ordered Sr0.5Ca0.5O2 [P2/c, No. 13]
functional: MS2
remark: doubtful: it includes the strain energy of another functional's geometry
mixing energy relative to SrO2 and CaO2 in the C2/c structure: 15.21 meV/atom